Calculated properties

| compound | space group | system | method | result |
|---|---|---|---|---|
| TlY2CuSe4 | Cmcm | - | HSE06 with independent particles | HSE06 high-frequency dielectric constant in the independent-particle approximation 7.07; linear absorption coefficient at a wavelength of 248 nm from HSE06 hybrid-functional bands 90.34 per μm |
| MgCd2ZnTe4 | I-4 | - | Boltzmann equation in r²SCAN+rVV10 | wave-like tunneling fraction of the lattice thermal conductivity at 300 K from the Boltzmann transport equation with r2SCAN 1.55 %; κ_L,max/κ_L,min at 300 K (r2SCAN, BTE) 1.09; lattice thermal conductivity along the least conductive direction at 300 K (dispersion-corrected r2SCAN) 4.43 W/m·K; mean relative phonon linewidth at 300 K (BTE, r2SCAN) 1.47 %; average κ_L at 300 K (BTE, r2SCAN) 4.71 W/m·K |
| hcp hafnium | - | (112̄2) face | r²SCAN | surface formation energy 2.17 J/m^2 |
| Ho₂Cu₄As₅ | I4/mmm | - | phonons alone in r²SCAN, at 300 K | r2SCAN electron mean free path at 300 K, including any spin-orbit correction 7.3 nm; phonon-limited electrical resistivity at 300 K (r2SCAN, including any spin-orbit correction) 31.74 μΩ·cm |